First-principles data

formula, symmetry, case, functional, remark, result, experimental value
PtCr₂, Fd3̄m, -, PET-OMat-S (machine-learned potential), -, shear modulus (Hill average) 84.73 GPa; Young's modulus (Hill average) 225.3 GPa; elastic constant C11 356.9 GPa; elastic constant C12 151.6 GPa; elastic constant C44 74.51 GPa; Poisson's ratio (Hill average) 0.329, -
NaCl-type BaO, -, +1.5% [001]/[110] shear strain, DD-PBE0, -, computed band gap 3.94 eV, "unstrained BaO (rocksalt, Fm-3m): band gap = 4.0 eV"
NiCuGe₃O₈, Cm, biaxially strained by -0.75% in the (100) plane, r2SCAN, -, lowest optical phonon at the zone centre (negative if imaginary) 159.5 cm⁻¹, -
PtRu₂, P6̄m2, -, RPA@PBEsol, doubtful: it includes the strain energy of another functional's geometry, formation energy 0.03 eV per atom, -
ordered Mg₀.₅Cd₀.₂₅Zn₀.₂₅O, R3m, -, r2SCAN, -, lowest optical phonon at the zone centre (negative if imaginary) 99.23 cm⁻¹; mean lattice thermal conductivity at 300 K 6.134 W/(m K); lattice thermal conductivity across the c axis at 300 K 7.338 W/(m K); mean lattice thermal conductivity at 300 K with a single isotope of each element 6.252 W/(m K), -
NiLaAs, I4₁md, with the lattice vectors of LaPtAs, r2SCAN, -, mean distance to the nearest neighbour 2.725 Å; mean distance from the Ni site to its 3 nearest neighbours 2.488 Å, -
In₇NP₃As₃, R3m, -, PBEsol, -, elastic constant C44 25.05 GPa; Poisson's ratio (Hill average) 0.315; Vickers hardness (empirical estimate) 4.108 GPa; longitudinal speed of sound in a polycrystal 4.332 km/s; transverse speed of sound in a polycrystal 2.250 km/s; elastic Debye temperature 256.2 K, -
Pt₂Ta₂HfS₁₀, C2/m, -, r2SCAN+D3(BJ), -, lowest optical phonon at the zone centre (negative if imaginary) 46.15 cm⁻¹, -
ordered Mg₀.₂₅Zn₀.₇₅Te, Amm2, -, r2SCAN, -, static dielectric constant 9.8, -
MgLi₂I₄, Cmmm, -, r2SCAN, -, volume 31.0 Å³ per atom, -
FeYSi, P4/nmm, -, PBEsol+DMFT, -, largest lasting moment of a d shell in the paramagnet 0.255 μB; largest instantaneous moment of a d shell 1.694 μB; mass enhancement of the quasiparticles 1.241, -
Mn4GaC, I422, -, MS-B86bl, not the ground state; doubtful, formation energy 0.57 eV per atom, -
NbZrSi₂, P2₁/m, -, MS-PBEl, -, density of states within about 0.2 eV of the Fermi level 0.455 states/eV per atom, -
Fe₂Ni₃Co, P2/m, -, PBEsol, without LO-TO splitting, highest zone-center phonon 296 cm⁻¹, -
GaInCdSe₂Te₂, C2, -, r2SCAN, -, lowest optical phonon at the zone centre (negative if imaginary) 49.31 cm⁻¹; mean electronic relative permittivity 7.372; long-wavelength refractive index (mean over directions) 2.715, -
Hg₃BeTe₄, P3m1, -, SevenNet-0 (machine-learned potential), -, elastic constant C44 7.78 GPa; Poisson's ratio (Hill average) 0.388; longitudinal speed of sound in a polycrystal 2.689 km/s; transverse speed of sound in a polycrystal 1.151 km/s; elastic Debye temperature 121.1 K, -
Na2CdSnO4, I-4, -, r2SCAN, -, electron effective mass 0.35 electron masses, -
GaIn₂F₅, I4mm, -, DD-RSH-CAM, -, computed smallest direct gap 4.756 eV, -
Ga₂In₂SbN₅, R3m, -, rev-vdW-DF2, -, density of states within about 0.2 eV of the Fermi level 0.369 states/eV per atom, -
Y2AgGa, P4/mmm, -, r2SCAN, -, "resistivity times mean free path, ρλ (in the basal plane) 17.18 10⁻¹⁶ Ω m²; resistivity times mean free path, ρλ (along c) 16.75 10⁻¹⁶ Ω m²", -
ScAsSe3, P21/m, -, PET-OMAD-S+D3(BJ) (machine-learned potential), without LO-TO splitting, highest zone-center phonon 285 cm⁻¹, -
PtLaTe, P6̄m2, -, AM05+SOC, -, computed band gap 0.00 eV, -
Al₂CoRh, Fm3̄m, -, PBEsol, -, bulk modulus 202 GPa, -
CaKRbH₄, I4mm, -, GW (G₀W₀@HSE06), -, computed smallest direct gap 6.504 eV, -
pyrite-type MgO₂, -, -, WC, without LO-TO splitting, highest zone-center phonon 891 cm⁻¹, -
Ni₄Cr, I4/m, -, r2SCAN, -, volume 10.5 Å³ per atom, -
Ga₃AlIn₂As₄Sb₂, Cm, -, HSE06, -, formation energy -0.31 eV per atom, -
NbFr₂SeI₅, I4mm, -, HSE06, -, computed band gap 1.44 eV, -
MgCdZn2Te4, P-42m, -, WC, -, computed band gap 1.21 eV, -
NiNb₂, I4/mcm, -, HSE06, -, elastic constant C33 342.6 GPa; elastic constant C44 66.76 GPa; Poisson's ratio (Hill average) 0.372; longitudinal speed of sound in a polycrystal 5.718 km/s; transverse speed of sound in a polycrystal 2.580 km/s; elastic Debye temperature 348.0 K, -
Be2ZnHgS4, P-42m, -1% biaxial strain in the (001) plane, LDA, -, "energy relative to the unstrained cell 1.289 meV/atom; mean in-plane stress, positive in tension -1.095 GPa", -
Ti5Cu, Cmmm, -, PET-MAD-S 1.6 (machine-learned potential), without LO-TO splitting, highest zone-center phonon 247 cm⁻¹, -